DFT results

orthorhombic gallium(III) selenide was studied in r2SCAN + SOC (remark: The undoped crystal's own electrons and holes change the coefficient by 10 μV/K or more up to 10¹⁸ per cm³ at 900 K, and the second set's often at heavier doping and lower temperature too. Those values hang on the gap, and on giving electrons and holes the same relaxation time. r2SCAN usually makes a gap too narrow. HSE06 gives these bands a gap of 1.61 eV), where its intrinsic charge-carrier density (ni, 600 K) equals 6.3e+14 cm^-3 and its intrinsic charge-carrier density (ni, 900 K) equals 4.7e+16 cm^-3.
alpha-boron was studied in r2SCAN + SOC, where its intrinsic charge-carrier density (ni, 900 K) equals 6.1e+15 cm^-3.
Within HSE06 + SOC, B2 RhAl (Pm-3m) is found to have an intrinsic charge-carrier density (ni, 300 K) of 3.8e+21 cm^-3, an intrinsic charge-carrier density (ni, 600 K) of 3.8e+21 cm^-3 and an intrinsic charge-carrier density (ni, 900 K) of 3.8e+21 cm^-3.
monoclinic In2F3 (C2/m, No. 12) was studied in HSE06 + SOC, where its intrinsic charge-carrier density (ni, 900 K) equals 1.9e+15 cm^-3.